compound & space group & case & functional & result \\
\hline
In$_5$N$_2$Sb$_3$ & Imm2 & at 2 gigapascals & DFT-r2SCAN & density of states within about 0.2 eV of the Fermi energy 0.239 states/eV per atom \\
YRh$_6$Ge$_4$ & P$\bar{6}$m2 & - & SevenNet-0 (machine-learned potential) & elastic stiffness constant C$_{44}$ 49.27 GPa; Poisson's ratio ν$_H$ in the Hill approximation 0.394; aggregate compressional wave velocity V$_P$ 4.888 km/s; transverse elastic wave velocity in the polycrystal 2.041 km/s; Debye temperature from elastic constants 273.8 K \\
VAu6Ni & P4/mmm & - & WC & net spin moment 0.00 Bohr magnetons per atom \\
Rb$_2$GeBr$_2$I$_2$ & I4/mmm & +2% (001) biaxial strain & DFT-HSE06 & mean atomic volume 41.7 Å³ per atom \\